First-principles data

| crystal | symmetry | system | functional | remark | result |
|---|---|---|---|---|---|
| the reaction Ti(NH3)Br* → Ti(NH3)* + Br* on N/Ti-terminated TiN(100) | - | - | optB88-vdW//rev-vdW-DF2 | the same calculation in rev-vdW-DF2 missed its lab check; the top lies below the separated reactants or products | forward barrier E_a,fwd, referenced to the adsorbed reactant 0.79 eV |
| the gas-phase reaction WOBr2 → WBr2 + O | - | - | CCSD(T)//PBE0-D3(BJ) | not checked against measurements; a ground state's spin is unsure | ΔH_298K of reaction 740.1 kJ/mol |
| α-cristobalite SiO2 cut along the (101) plane and hydroxylated to 4.9 Q³ Si–OH groups per nm² | - | etch step (*CH2)(*O)2SiF + HCl(g) → (*CH2)(*O)SiClF + *OH (HCl breaking the Si-O back bond; CH2 in place of one of the site's O neighbours), lateral cell size: 1.63 nm² | r2SCAN+rVV10 | - | length of the new silicon–chlorine bond in the reaction product 2.08 Å; length of the new oxygen–hydrogen bond in the reaction product 0.97 Å |
| zinc-blende GeSi | F-43m | Re on Ge's site, ordered model, charge -1, no free-carrier scattering | PBEsol (partly with r2SCAN force constants) + T-matrix and Boltzmann transport | the same calculation in r2SCAN missed its lab check on dopants that give free carriers; the real, disordered material conducts heat much less well | defect concentration n_d that lowers κ_L by 10% at 300 K 2.5e+18 cm^-3; defect concentration n_d that lowers κ_L by 50% at 300 K 5.2e+19 cm^-3 |
| clean molybdenum (110) surface | - | reaction TaCl5 → TaCl4* + Cl* at a full inhibitor layer of butanethiol (bound by BuSH → C4H9S* + ½ H2; 5.9 per nm²), less one molecule per cell,, 1.54 nm² periodic slab, gas held at 10 Pa | transition-state theory on r2SCAN+rVV10 | not checked against measurements; from a constrained structure, not a true saddle; the adsorbed precursor is ionized, so this holds only at about one per cell; the top may be a constrained point on the way into the layer; with estimated vibrations | log10 of the prefactor of the reaction from the adsorbed state in s⁻¹ at 400 °C 12.2; log10 of the rate constant from the adsorbed state in s⁻¹ at 400 °C 7.2 |
| Mo self-diffusion along the coincidence interface of Mo(110) with N-terminated WC-type TaN(0001) | - | 15:14 heterointerface supercell, azimuthal angle 0.4°, misfit strain of 1.4% and -0.7% accommodated in TaN | r2SCAN | this method missed its lab check; an idealized interface | E_m(V_Mo) along [-111] 2.34 eV; E_m(V_Mo) along [1-12] 1.50 eV |
| (100)-oriented Si slab with a 2×1 reconstruction and every dimer atom singly terminated by Br | - | one impact of a neutral 15 eV Ar atom, incident along the normal, aimed at a point 0.1 Å from the middle of the widest gap between the top atoms, on a line that passes 1.90 Å from Si 1.2 Å below the top and 0.15 Å from Si 2.5 Å below the top, slab at 0 K, depths below the host's highest atom, negative above it | r2SCAN molecular dynamics | one trajectory, not a mean | projectile depth d(t = 1.3 fs) -5.04 Å; projectile depth d(t = 8.9 fs) -4.39 Å; projectile depth d(t = 16.6 fs) -3.74 Å; projectile depth d(t = 24.4 fs) -3.09 Å; projectile depth d(t = 32.5 fs) -2.45 Å; projectile depth d(t = 40.8 fs) -1.80 Å |
| CNH* → NH* + C* on C/Rh(111) (C precoverage = 4.0 nm⁻²) | - | periodic surface cell of 1.01 square nanometres | harmonic transition-state theory on optB88-vdW//rev-vdW-DF2 | the same calculation in rev-vdW-DF2 missed its lab check on clean surfaces' barriers; the barrier may be too high, as the path starts above the reactants' lowest state; the layer rearranges into a higher form than its reference, and a lower one may exist | log10(k_1/s⁻¹), forward step, T = 200 °C -9.5; log10(k_1/s⁻¹), forward step, T = 300 °C -5.8; log10(k_1/s⁻¹), forward step, T = 400 °C -3.2 |
| gaseous BiCl2(OEt) | - | - | PBE0-D3(BJ) | - | dipole moment μ 2.69 D; orbital energy of the HOMO -8.16 eV; calculated HOMO-LUMO separation 6.31 eV; zero-point vibrational energy 189.0 kJ/mol; standard molar entropy at 298 K 413 J/(mol K); harmonic frequency of the mode with the highest IR intensity 1084 cm⁻¹ |
| gas-phase reaction Zr(MeCp)2Me(OMe) + H2O → Zr(MeCp)Me(OH)(OMe) + MeCpH | - | - | r2SCAN-D4//PBE0-D3(BJ) | not checked against measurements | ΔH_298K for the reaction 17.4 kJ/mol |
| anti-ThCr2Si2-type La2BiO2 | - | r²SCAN geometry | HSE06 + Boltzmann transport with a constant mean free path | the same calculation in r2SCAN missed its lab check; so anisotropic that a polycrystal's value can lie far from the mean; numerically unsure, as it hardly conducts in one direction | effective carrier density derived from the magnitude of the averaged Hall coefficient at 295 K 1.95 ×10²² cm⁻³ |
| Al2O3 on InGaZn4O7 (both amorphous) | - | C on O's site with added H (charge +4; spin moment 1 μB; 1.6 Å into the amorphous InGaZn4O7 from the interface; nearest its centre are C at 1.5 Å, H at 1.5 Å and Zn at 1.7 Å) in a stack | PBEsol on HSE06 geometries | atoms' shifts narrowly missed their lab check; one small model of the interface; includes a wider rearrangement of the stack; a lower structure may be missing | initial-state Zn 2p binding energy shift due to the defect, for a single atom 1.7 Å from the defect centre 1.27 eV; initial-state O 1s binding energy shift due to the defect, for a single atom 1.9 Å from the defect centre 1.72 eV; initial-state O 1s binding energy shift due to the defect, for a single atom 2.3 Å from the defect centre 0.85 eV; initial-state O 1s binding energy shift due to the defect, for a single atom 2.5 Å from the defect centre 0.55 eV; initial-state Zn 2p binding energy shift due to the defect, for a single atom 2.6 Å from the defect centre 1.27 eV; initial-state O 1s binding energy shift due to the defect, for a single atom 2.6 Å from the defect centre 3.63 eV |
| solution-phase reaction HCl + SiF(OH)2(OSiH3) → SiH3(OH) + SiFCl(OH)2 (solvent: water) | - | purely implicit solvation in pure water, undissociated molecules at 1 M | PBE0-D3(BJ)/SMD//B3LYP-D4 | checked against only a few measurements | ΔG of reaction (25 °C) 15.8 kJ/mol |
| an extra Co atom in amorphous Si3N4 | - | mean over cells' lowest sites | r2SCAN+rVV10 on r2SCAN geometries | not checked against measurements; a learned potential made the glass; the guest binds to a flaw of the glass in some cells | double donor level (+/2+) above E_v 0.75 eV; donor level (0/+) above E_v 1.53 eV; acceptor level (-/0) above E_v 2.04 eV |
| N-for-O substitution in amorphous In-Zn oxide with 1 In to every 2 Zn | - | in place of an O atom that was bonded to two Zn (1.95, 2.03 Å) and two In (2.12, 2.51 Å) | HSE06 | a learned potential made the glass; not checked against measurements, and a related check on crystals missed; a single hole may be bound too weakly; one site in one model; includes a lasting rearrangement of the glass | donor level (0/+) below E_c 0.56 eV; donor level (0/+) above E_v 1.68 eV |
| tetragonal Zr2Si | I4/mcm | (100) single crystal, transport along [001], fully diffuse surface scattering (p = 0) | r2SCAN + a Boltzmann size-effect model | not checked against measurements; its bulk resistivity comes from a calculation that missed its lab check | line resistivity at 295 K (5 nm CD, aspect ratio 1) 23.8 uOhm cm; line resistivity at 295 K (10 nm CD, aspect ratio 1) 17.9 uOhm cm; line resistivity at 295 K (20 nm CD, aspect ratio 1) 14.7 uOhm cm |